compound; symmetry; functional; electron effective mass m* [m_e]; experiment
CaMg2Bi2; P-3m1; r²SCAN+rVV10; 0.31; -
InTe; C2/m; r²SCAN+rVV10; 0.17; InTe (tetragonal, I4/mcm): electron mass 0.09 m_e
Sn3Te2Br2; R-3m; r²SCAN+rVV10; 0.26; -
gallium sesquiselenide (Ga2Se3); R3m, #160; r²SCAN+rVV10; 0.34; -
Ga2SiO5; Pnma, #62; r2SCAN; 0.37; -
germanium diphosphide (GeP2); Pmc21, #26; r²SCAN+rVV10; 0.38; -
InPS4; I-4, #82; r²SCAN+rVV10; 0.78; -
Te3S; P3121; r2SCAN; 0.48; -
Cs2AgRhCl6; Fm-3m, #225; r²SCAN+rVV10; 0.47; -
NaAlSe2; I-42d, #122; r2SCAN; 0.25; -
trimagnesium diphosphide (Mg3P2); P-3m1, #164; r2SCAN; 0.35; -
Na2Ca3AgSb3; Amm2; r2SCAN; 0.37; -
InSiHS; P-3m1, #164; r²SCAN+rVV10; 0.38; -
AlGe2HTe; P3m1, #156; r²SCAN+rVV10; 0.09; -
delafossite AgScO2; R-3m; r2SCAN; 0.63; -
BaCuSi2As3; P21/m, #11; r²SCAN+rVV10; 0.28; -